Simulation summary

HSE12s predicts that MnCrPt6 [P4/mmm] has an average DOS within approximately ±0.4 eV of the Fermi level of 0.561 states/eV per atom, a near-EF spin polarization of 21.00 % and a highest spin moment of any atom of 4.442 μB.